Computed values

auric chloride [P2$_{1}$/c], ε$_{biax}$ = +2.25% in the (001) plane by rev-vdW-DF2 => median optical transition energy 3.876 eV, E$_{strained}$ − E$_{unstrained}$ 0.667 meV/atom, mean biaxial stress (tension positive) 0.285 GPa
zinc monoselenide [I-43m] by G0W0+BSE => median optical transition energy 5.761 eV
2H-tungsten(IV) telluride [P6$_{3}$/mmc], at 2 GPa by rev-vdW-DF2 => median optical transition energy 3.283 eV
CsTaN$_{2}$O$_{8}$ [C2/m] by TASK => median optical transition energy 8.988 eV
Cs6OSe2 [P-3m1], at 0.5 GPa by DFT (r2SCAN) => median optical transition energy 5.898 eV
Mg$_{4}$ZnSe$_{5}$ [R-3m] by DFT-PBEsol => median optical transition energy 5.113 eV
GeSiO$_{3}$ [Pm-3m] by TM => median optical transition energy 5.858 eV
Cs$_{3}$SF [Pm-3m] by GW (G₀W₀@r²SCAN) (remark: doubtful: the result may have an error that comes from the set-up or the analysis) => median optical transition energy 8.492 eV
LaMoN$_{3}$ [Ama2], in the YMoN$_{3}$ lattice by BEEF-vdW => median optical transition energy 4.724 eV
LaAlSe$_{2}$ [Cm], at 1.5 GPa by evGW0@r²SCAN => median optical transition energy 5.309 eV
BaAgPTe$_{4}$ [I-4] by HSE06+BSE => median optical transition energy 3.785 eV
Ga$_{5}$H$_{9}$ [I4mm] by TASK => median optical transition energy 7.004 eV
antifluorite dimagnesium germanide [Fm-3m] by mTASK => median optical transition energy 4.404 eV
double perovskite strontium aluminum tantalate by DFT-PBEsol => median optical transition energy 8.931 eV
CdI2-type silicon(IV) sulfide by rev-vdW-DF2 => median optical transition energy 6.131 eV, E − E(I4/mcm) 32.76 meV/atom
SrCuSF [P4/nmm], under uniaxial strain of -3.6% in the [001] direction by DFT-PBEsol => median optical transition energy 5.922 eV, E$_{strained}$ − E$_{unstrained}$ 4.921 meV/atom, tension-positive uniaxial stress -2.479 GPa